Simulation summary

When CoNi₂Cu (space group Pmmm) is calculated with HSE06 hybrid DFT, the calculated E_gap is 0.00 eV.
When Mg(H₂SO₄)₂(HSO₄)₂ (space group P2₁/c) is calculated with r2SCAN+rVV10, the first-order pressure coefficient of the electronic gap is 107 meV/GPa, the calculated band gap volume deformation potential is -2.19 eV, the calculated derivative of the smallest direct gap with respect to ln V is -2.19 eV and the bulk modulus B is 20.4 GPa.
When TiMo (space group Cmmm) is calculated with r2SCAN meta-GGA, the ε2 at 3 eV excluding the intraband (Drude) term is 18 and the ε2 at 5 eV excluding the intraband (Drude) term is 15.
We ran r2SCAN meta-GGA on TiFe₂Ni₉ (space group P4/mmm) and found that its average atomic basin volume of titanium from Bader analysis is 8.8 Å³, its average atomic basin volume of iron from Bader analysis is 10.1 Å³ and its average atomic basin volume of nickel from Bader analysis is 11.5 Å³.
When In₄GeSe₄ (space group Pa-3) is calculated with r2SCAN+rVV10, the elastic constant C11 is 47.2 GPa, the elastic constant C12 is 26.3 GPa and the elastic constant C44 is 22.9 GPa.
We ran r2SCAN meta-GGA on lithium aluminum tetrafluoride (space group P2₁/c) and found that its average atomic basin volume of lithium from Bader analysis is 3.0 Å³, its average atomic basin volume of aluminum from Bader analysis is 3.0 Å³ and its average atomic basin volume of fluorine from Bader analysis is 13.0 Å³.
We ran HSE06 hybrid DFT on NaBaMoN₃ (space group C2/c) and found that its calculated E_gap is 2.07 eV.
When B₂CS (space group I-42d) is calculated with r2SCAN meta-GGA, the valence-band separation Ev1 − Ev2 is 0.00 eV.
We ran r2SCAN meta-GGA on SrZnAl₃ (space group I4mm) and found that its calculated E_gap is 0.00 eV.
When La2PdZn3Ga4 (space group P-4m2) is calculated with r2SCAN meta-GGA, the shear modulus of elasticity is 40.5 GPa, the E is 105 GPa, the Poisson's ratio σ is 0.30, the volumetric mass density is 7.30 g/cm^3, the bulk modulus B is 85.1 GPa and the elastic anisotropy (universal index) is 0.42.
We ran r2SCAN meta-GGA on ScIr₄ZnGa₂ (space group P4/mmm) and found that its calculated band gap in the presence of spin-orbit coupling is 0.00 eV.
When Ag₂MnPuO₆ (space group R-3) is calculated with HSE06 hybrid DFT, the calculated Eg (direct) is 1.15 eV.
We ran r2SCAN meta-GGA on Sr₅Ge₃F (space group I4/mcm) and found that its per-atom electron population of the occupied Ge(4s) states is 1.7, its occupied Ge 4s band centre relative to EF is -7.35 eV, its per-atom electron population of the occupied Ge(4p) states is 4.0, its occupied Ge 4p band centre relative to EF is -1.11 eV, its per-atom electron population of the occupied F(2p) states is 5.8 and its occupied F 2p band centre relative to EF is -6.97 eV.
We ran r2SCAN+rVV10 on Sr₂SnSe₄ (space group P2₁/c) and found that its electron DOS mass mde is 0.32 m0, its NC (300 K) is 4.6e+18 per cm³, its energy of the next conduction band above the lowest one is 0.10 eV, its hole mass is 1.9 m0, its density of states effective mass of holes is 1.5 m0 and its NV (300 K) is 4.8e+19 per cm³.
We ran r2SCAN meta-GGA on CaPdTeO₆ (space group P-31c) and found that its E_above_hull is 0.0 meV per atom, its atomization energy per atom is 4.35 eV/atom, its volumetric mass density is 5.28 g/cm^3 and its formation energy with SOC is -1.513 eV/atom.
We ran r2SCAN+U on Ta2VO6 (space group P42/mnm) and found that its bulk-to-shear modulus ratio is 2.22, its longitudinal wave speed cL is 6.39 km s⁻¹, its transverse wave speed cT is 3.39 km s⁻¹, its average sound speed v_avg is 3.79 km s⁻¹, its θD is 498 K and its glass limit of κ_lat is 1.4 W/(m K).